Simulation summary

Calculations on substitutional magnesium adjacent to substitutional oxygen in cubic diamond (C) (lowest formation energy configuration for each q) with HSE06 (remark: the spin is unsure; it may have changed its form) yield an ε(0/-1) − E_VBM at +2% (001) biaxial strain, lowest-energy orientation of 2.000 eV and an ε(0/-1) − E_VBM for the lowest-energy orientation under [110] uniaxial stress at +1% strain of 2.140 eV.